DFT results

Within MACE-MPA-0 (machine-learned potential), CrAu8 in I4/mmm is found to have an E_form of 0.02 eV per atom.
C10H10O2S2 in C2/c ((010) in-plane biaxial strain of +1.5%) was studied in r2SCAN+rVV10, where its effective mass of electrons equals 2.33 m_0.
Within HSE06, CuZn2AlTe4 in Ama2 is found to have a density ρ of 5.364 g/cm^3, a mean NN distance of 2.598 angstrom, a lattice constant a of 8.610 angstrom, a b of 8.606 angstrom and a cell parameter along the c axis of 12.23 angstrom.
Eu2MgZnAl6 in C222 (+3% biaxial strain in (100), no Poisson relaxation) was studied in r2SCAN (remark: doubtful), where its N(E) within ~0.2 eV of E_F equals 0.498 states/eV per atom.
SrNiHgGa2 in P4/mmm was studied in SevenNet-0 (machine-learned potential), where its V/N equals 22.9 A^3/atom.
PbSnCdSe3 in I4mm was studied in BEEF-vdW, where its V/N equals 28.4 A^3/atom.
Within PBEsol, Pd2Ga in I4/mcm is found to have a density ρ of 10.57 g/cm^3, a mean NN distance of 2.542 angstrom, a lattice constant a of 5.809 angstrom and an average Ga-site bond length (10 nearest neighbors) of 2.560 angstrom.
Ti7InN2 in Fm-3m was studied in MACE-MPA-0 (machine-learned potential), where its K_0 equals 132 GPa.
Within PBEsol+DMFT, FeCo4In5 in P4/mmm is found to have a largest lasting magnetic moment of any d shell in the paramagnetic regime of 1.796 μ_B, a largest unscreened (instantaneous) d-shell local moment of 2.272 μ_B and a m*/m_band of 2.829.
Cr8Ni in I4/mmm was studied in PBEsol, where its elastic constant C33 equals 452.5 GPa, its elastic constant C44 equals 56.52 GPa, its Poisson's ratio (Voigt–Reuss–Hill average) equals 0.367, its speed of sound (longitudinal, polycrystalline) equals 6.901 km/s, its polycrystalline transverse sound velocity equals 3.159 km/s and its Debye temperature derived from elastic moduli equals 474.7 K.
Ti2VS3Se3 in Cm was studied in rev-vdW-DF2, where its V/N equals 19.7 A^3/atom.
Within PBEsol, TaMoSi3C5 in R3m is found to have a V/N of 11.5 A^3/atom.
Within PBEsol, Zn2SiTe4 in I-42m is found to have an E_form of -0.22 eV per atom.
SbAlB2P4 in P3m1 was studied in PET-MAD-S 1.6 (machine-learned potential), where its V/N equals 17.4 A^3/atom.
MgHf2B6 in P6/mmm was studied in LDA, where its N(E) within ~0.2 eV of E_F equals 0.158 states/eV per atom.
RuPtNi4Si6 in Pmm2 was studied in r2SCAN, where its E_form equals -0.46 eV per atom.